Calculated properties

| formula | case | method | length of the new zirconium–nitrogen bond in the reaction product [Å] |
|---|---|---|---|
| β-Si₃N₄(0001) (NH₂: 6.0/nm², NH: 6.0/nm²) | reaction N-Zr(C5H5)(NMe2)2* + NH3 + NH3 → N-Zr(C5H5)(NH2)(NMe2)* + HNMe2 + NH3 (co-reactant's ligand exchange; following N-H* + ZrCp(NMe2)3 → N-Zr(C5H5)(NMe2)2* + HNMe2; the grafted Zr is bonded to one NH of the surface), simulation cell of area 1.50 nm² | r2SCAN+rVV10 | 2.06 |